DFT results

formula & symmetry & system & method & energy of formation [eV per atom] \\
\hline
triclinic HfW$_{3}$Se$_{8}$ & P1 & - & MACE-MPA-0 (machine-learned potential) & -0.30 \\
orthorhombic HfTi$_{3}$Si$_{4}$ & Pmn2$_{1}$ & Pmn21 order with 40% unlike pairs & MACE-MPA-0 (machine-learned potential) & -0.77 \\